First-principles data

Calculations on RbNaHfBr6 (P-31c) with r²SCAN+rVV10 yield a principal EFG component Vzz at the Rb site of -0.59 ×10²¹ V/m², a Rb-site field-gradient asymmetry parameter of 0.00, a Rb quadrupolar coupling constant CQ (absolute value) of 1.90 MHz, a highest pure quadrupole resonance frequency of rubidium of 0.948 MHz, a principal EFG component Vzz at the Na site of 0.17 ×10²¹ V/m² and a Na-site field-gradient asymmetry parameter of 0.00. Calculations on RbLi2TaSe4 (Ama2) with r²SCAN+rVV10 yield an average volume of rubidium atoms by Bader partitioning of 31.7 Å3, an average volume of lithium atoms by Bader partitioning of 3.8 Å3, an average volume of tantalum atoms by Bader partitioning of 16.2 Å3 and an average volume of selenium atoms by Bader partitioning of 44.7 Å3. With r²SCAN+rVV10, we obtain for BiSeBr (Pnma) an avg. Bader charge (Bi) of 1.23 e, an avg. Bader charge (Se) of -0.64 e and an avg. Bader charge (Br) of -0.60 e. With r²SCAN+rVV10, we obtain for CsTlCdBr4 (P21/m) an n-type DOS effective mass of 2.9 m_0, a conduction band effective density of states Nc at room temperature of 1.2e+20 per cm³, an energy separation to the next conduction band of 0.03 eV, a hole eff. mass of 1.5 m_0, a density-of-states mass md* for holes of 1.6 m_0 and a VB effective density of states at room temperature of 4.9e+19 per cm³. With r²SCAN, we obtain for HfTi2PdN (P4/mmm) an avg. Bader charge (Hf) of 1.63 e, an avg. Bader charge (Ti) of 1.37 e, an avg. Bader charge (Pd) of -2.28 e and an avg. Bader charge (N) of -2.08 e. Calculations on AgBeCl3 (P21/c) with r²SCAN+rVV10 yield a 4d-projected electron count per Ag site in the occupied bands of 9.9, a barycentre of the filled part of the Ag 4d band referenced to the valence band edge Ev of -1.58 eV, a 3p-projected electron count per Cl site in the occupied bands of 5.4 and a barycentre of the filled part of the Cl 3p band referenced to the valence band edge Ev of -2.87 eV. With r²SCAN, we obtain for Sr5Ca2Sn3N2 (Cmmm) a 5s-projected electron count per Sn site in the occupied bands of 1.7, a centroid of the occupied Sn 5s PDOS (EF = 0) of -6.87 eV, a 5p-projected electron count per Sn site in the occupied bands of 3.8, a centroid of the occupied Sn 5p PDOS (EF = 0) of -1.49 eV, a 2p-projected electron count per N site in the occupied bands of 4.9 and a centroid of the occupied N 2p PDOS (EF = 0) of -1.72 eV. Calculations on Sr6Pd3Au (P21/m) with r²SCAN yield an orbital-resolved DOS at EF for Sr 4d (eV⁻¹ per Sr atom) of 0.48, an orbital-resolved DOS at EF for Pd 4d (eV⁻¹ per Pd atom) of 0.069 and an orbital-resolved DOS at EF for Au 5d (eV⁻¹ per Au atom) of 0.030. Calculations on the 119Sn Mössbauer parameters of MgIn4Sn4 (I4/mmm) with r²SCAN yield a tin isomer shift referenced to SnO2 or CaSnO3 of 2.79 mm/s, a quadrupolar splitting for Sn of 0.39 mm/s, a principal EFG component Vzz at the Sn site of -4.66 ×10²¹ V/m² and a Sn-site field-gradient asymmetry parameter of 0.14. Calculations on PdTiTeO6 (P-31c) with r²SCAN yield a B0 of 140 GPa. With r²SCAN, we obtain for CuCd(AsO4)(OH) (Pnma) a m*h,∥c of 3.4 m_0, an effective hole mass parallel to a of 4.1 m_0 and a hole mass along the b-axis of 8.2 m_0. Calculations on Ta5VRh2 (P-4m2) with r²SCAN yield a DOS at EF of 0.42 per eV per atom.